| crystal | symmetry | system | functional | remark | result |
|---|---|---|---|---|---|
| Sn₄CuPd₂Ni | C2/m, No. 12 | uniaxial strain ∥ [001]: -2.4% | HSE06 | - | near-Fermi-level density of states (DOS, window half-width ≈ 0.2 eV) 0.296 states/eV per atom; strain energy 2.075 meV per atom; stress along the uniaxial loading direction (positive for tension) -1.191 GPa |
| In₅CdLa | P4/mmm, No. 123 | - | PBEsol | doubtful | near-Fermi-level density of states (DOS, window half-width ≈ 0.2 eV) 0.373 states/eV per atom; single-crystal elastic constant C33 83.89 GPa |
| Nb2TaSiGe5 | C2 | - | PBEsol | - | near-Fermi-level density of states (DOS, window half-width ≈ 0.2 eV) 0.387 states/eV per atom; G_VRH 122.4 GPa; E_Hill 294.7 GPa; Hill-averaged Poisson ratio 0.204; longitudinal acoustic velocity (polycrystalline average) 6.058 km/s; polycrystalline transverse sound velocity 3.694 km/s |
| SnHgSTe | I-4m2, No. 119 | with the lattice vectors of PbSnSTe | r2SCAN | - | near-Fermi-level density of states (DOS, window half-width ≈ 0.2 eV) 0.310 states/eV per atom |